First-principles data

| Formula | Symmetry | Method | Remark | Calculated maximum gap around the Fermi energy [eV] | lab value |
|---|---|---|---|---|---|
| stannite Cu2CdSnS4 | I-42m | HSE | doubtful | 1.069 | band gap = 1.38 eV (tetragonal) |